We ran ωB97X-D3(BJ) on gaseous ZrClBr⁻ (doublet, anion of: bromochlorozirconium) (remark: a ground state's spin is unsure) and found that its Zr-Cl distance is 2.411 Å, its Zr-Br distance is 2.564 Å and its Br-Zr-Cl angle is 180 degrees.

We ran ωB97X-D3(BJ) on the product-side complex on the gas-phase ligand-exchange pathway from ZrCl4 + Al(C2H5)3 to Zr(C2H5)Cl3 + Al(C2H5)2Cl (spin-zero state) and found that its Zr-Cl distance (bond that the reaction breaks) is 2.58 Å, its Zr-Cl Mayer bond order (bond that the reaction breaks) is 0.57, its Al-C distance (bond that the reaction breaks) is 4.29 Å, its Al-C Mayer bond order (bond that the reaction breaks) is 0.00, its Zr-C distance (bond that the reaction forms) is 2.16 Å and its Zr-C Mayer bond order (bond that the reaction forms) is 1.13.

When the transition structure for formation of Zr(C2H5)Cl3 and Zn(C2H5)Cl via gas-phase ligand exchange of ZrCl4 with Zn(C2H5)2 (along the singlet reaction coordinate) is calculated with ωB97X-D3(BJ), the Zr-Cl distance (breaking bond) is 2.50 Å, the Zr-Cl Mayer bond order (breaking bond) is 0.72, the Zn-C distance (breaking bond) is 2.13 Å, the Zn-C Mayer bond order (breaking bond) is 0.55, the Zr-C distance (forming bond) is 2.41 Å and the Zr-C Mayer bond order (forming bond) is 0.54.

We ran ωB97X-D3(BJ) on gaseous ZrCl3(NCO)⁺ (doublet, cation of: trichloro(isocyanato)zirconium) and found that its Zr-Cl distance (center to ligand) is 2.275 Å, its Zr-N distance is 2.239 Å, its smallest Cl-Zr-Cl angle is 113 degrees, its largest Cl-Zr-Cl angle is 114 degrees, its smallest Cl-Zr-N angle is 97 degrees and its largest Cl-Zr-N angle is 109 degrees.

When gaseous ZrCl3(OSiMe3) (name: trichloro(trimethylsiloxo)zirconium) is calculated with ωB97X-D3(BJ), the Zr-Cl distance (center to ligand) is 2.339 Å, the Zr-O distance is 1.873 Å, the Cl-Zr-Cl angle is 111 degrees and the Cl-Zr-O angle is 108 degrees.

We ran ωB97X-D3(BJ) on gaseous ZrCl2(OiPr) (name: dichloro(isopropoxo)zirconium) and found that its Zr-Cl distance (center to ligand) is 2.359 Å, its Zr-O distance is 1.883 Å, its Cl-Zr-Cl angle is 124 degrees and its Cl-Zr-O angle is 118 degrees.

When gaseous ZrCl3I is calculated with PBE0-D3(BJ), the Zr-Cl distance (centre to ligand) is 2.313 Å, the Zr-I distance (centre to ligand) is 2.686 Å, the intrinsic atomic orbital charge on the central Zr is 1.16 e and the Bader charge on the central Zr is 2.28 e.

We ran ωB97X-D3(BJ) on gaseous ZrCl(OEt)⁺ (doublet, cation of: chloro(ethoxo)zirconium) and found that its Zr-Cl distance is 2.275 Å, its Zr-O distance is 1.821 Å and its Cl-Zr-O angle is 110 degrees.